First-principles data

| compound | theory | remark | energy relative to the free gas (dissociated and chemisorbed) [eV] |
|---|---|---|---|
| one HF molecule on free-standing monolayer 1H-MoS2 with two S vacancies, one in each face and as close as they can be | rev-vdW-DF2 on r2SCAN+rVV10 geometries | r2SCAN+rVV10 missed its lab check on the few such cases measured; one such state, which may not be the lowest | -1.12 |